r2SCAN predicts that Mo substituting for Ti in ZrTiAs2 [P63mc] (1 in 8) has a substitution energy of 2.27 eV.

SevenNet-l3i5 (machine-learned potential) predicts that In2BSb3 [I-4m2] has a lowest ω_opt(Γ) (< 0 if imaginary) of 35.55 cm^-1.

HISS gives Co3Rh2NiAl6 [Immm] a cell volume per atom of 11.8 Å3/atom.

PBEsol predicts that the (010) surface of RbO3 [P21/c] (14.1 Å film) has an electronic density of states near the Fermi level (within about 0.2 eV) of 0.682 states/eV per atom.

SOGGA gives zirconium substituting for ruthenium in rutile-type RuO2 (1 in 8) an electronic density of states near the Fermi level (within about 0.4 eV) of 0.635 states/eV per atom.

MACE-MPA-0 (machine-learned potential) predicts that Sc4IrBi2 [I4/mcm] has a B0 of 46 GPa.

PBEsol gives Hf2C [R-3m] a cell volume per atom of 16.0 Å3/atom.

SOGGA predicts that the (11-20) surface of Mg2CdHgTe4 [P3m1] (6.9 Å film) has an E_vac − E_VBM of 5.43 eV.

N12 predicts that a (11-20)-oriented surface of KPtF6 [R-3] (11.2 Å film) (remark: doubtful: it includes the strain energy of another functional's geometry) has a surface energy γ of 0.02 J/m^2.

rMS-RPBEl predicts that cadmium substituting for gold in Au2ZnGa2 [P63/mmc] (1 in 12) has an electronic density of states near the Fermi level (within about 0.4 eV) of 0.342 states/eV per atom.

r2SCAN predicts that Cu substituting for Ag (8-fold site) in SrAg4Zn [P-6m2] (1 in 24) has an electronic density of states near the Fermi level (within about 0.4 eV) of 0.382 states/eV per atom.

r2SCAN predicts that a (100)-oriented surface of Cd4ZnSeTe4 [I-4m2] (6.7 Å film) has a calculated minimum direct energy gap of 1.658 eV.